Simulation summary

Task: estimate the PBE+D3(BJ) result for In2GaP3 (I-4m2).
Answer: computed smallest direct gap 0.640 eV

Q: What does DFT-PBE give for Ga2AlPAs2 (P3m1)?
A: The computed smallest direct gap is 0.785 eV.

Task: estimate the HSEsol result for the (001) rutile HfO2 surface (d_slab = 4.8 Å).
Answer: computed smallest direct gap 3.960 eV
Experimentally, bulk HfO2 (phase not stated) has a smallest direct gap of 5.9 eV.

Task: estimate the DFT-PBE result for the (010) surface of As2Sb2S3Te3 (C2/m) (4.0 Å film).
Answer: computed smallest direct gap 1.526 eV

Task: estimate the HSE06@PBE result for the (10-10) Mg2S3Sn surface (P-3m1) (d_slab = 13.1 Å).
Answer: computed smallest direct gap 1.658 eV

Q: What does DFT-HSE06 give for a two-dimensional crystal of As2Se3 (P21/c) (2-layer stack)?
A: The computed smallest direct gap is 2.041 eV.
In the lab, bulk As2Se3 (phase not stated) shows a smallest direct gap of 2.0 eV (single crystal, 300 K, optical absorption).

Task: estimate the DFT-PBE result for the (110) zinc-blende Si0.5Ge0.5 surface (F-43m) (H-capped slab of thickness 7.8 Å).
Answer: computed smallest direct gap 1.245 eV

Q: What does rVV10 give for a two-dimensional crystal of PbS2Sn (Amm2) (3-layer stack) (remark: doubtful)?
A: The computed smallest direct gap is 0.358 eV.

Q: What does DFT-PBE give for the (010) surface of BaSnO2 (P21/c) (10.9 Å film)?
A: The computed smallest direct gap is 2.219 eV.

Task: estimate the HSE06@PBE result for the (11-20) ferroelectric LiO3Ta surface (d_slab = 10.4 Å).
Answer: computed smallest direct gap 5.275 eV
When bulk LiO3Ta (R3c) is measured, the smallest direct gap is 4.9 eV (298 K).

Task: estimate the LAK result for the (110) surface of LiI (Fm-3m) (8.4 Å film).
Answer: computed smallest direct gap 4.256 eV
In experiments on bulk LiI (Fm-3m), the band gap is 5.9 eV.

Q: What does DFT-PBE give for the (110) surface of anatase TiO2 (I41/amd) (6.7 Å film)?
A: The computed smallest direct gap is 2.238 eV.
In experiments on bulk TiO2 (anatase, I41/amd), the smallest direct gap is 3.5 eV.

Q: What does DFT-r2SCAN give for the (11-20) GaInMgO4 surface (R3m) (d_slab = 5.0 Å)?
A: The computed smallest direct gap is 2.087 eV.

Q: What does DFT-PBE give for the (11-20) AlBSb2 surface (R3m) (d_slab = 8.1 Å)?
A: The computed smallest direct gap is 0.687 eV.

Task: estimate the HSE06@PBE result for a film, in (10-11) orientation, of LiNbO3 (thickness of about 9 Å, with substitution of the outermost O by S).
Answer: computed smallest direct gap 3.947 eV

Task: estimate the DFT-PBE result for BiLi2NbO6 (R-3).
Answer: computed smallest direct gap 1.526 eV

Task: estimate the HSE06@PBE result for the (11-20) CuPt-ordered GaP0.5As0.5 surface (d_slab = 8.0 Å).
Answer: computed smallest direct gap 2.177 eV
When GaP0.5As0.5 (alloy, F-43m) is measured, the smallest direct gap is 2.04 eV (polycrystal, 1e+17 carriers per cm³, 300 K, electroreflectance).

Task: estimate the DFT-HSE06 result for the (11-20) lonsdaleite Ge surface (H-capped slab of thickness 10.0 Å).
Answer: computed smallest direct gap 1.940 eV

Q: What does r2SCAN+D3(BJ) give for the (001) surface of LaSbO4 (Pbcn) (7.7 Å film)?
A: The computed smallest direct gap is 2.836 eV.

Q: What does DFT-HSE06 give for the (110) tetragonal AgInSe2 surface (d_slab = 10.9 Å)?
A: The computed smallest direct gap is 1.766 eV.
Experiment gives bulk AgInSe2 (chalcopyrite, I-42d) a band gap of 1.24 eV (direct).

Q: What does HSE06@PBE give for the (101) GaTe2Tl surface (I4/mcm) (d_slab = 7.9 Å)?
A: The computed smallest direct gap is 1.637 eV.

Q: What does DFT-HSE06 give for the (010) AlBN2 surface (Pmc21) (d_slab = 10.0 Å)?
A: The computed smallest direct gap is 3.204 eV.

Task: estimate the HSE06@PBE result for wulfenite (PbMoO4) (I41/a).
Answer: computed smallest direct gap 4.281 eV

Q: What does DFT-HSE06 give for the (11-20) MgSe3Zn2 surface (P3m1) (d_slab = 8.1 Å)?
A: The computed smallest direct gap is 3.200 eV.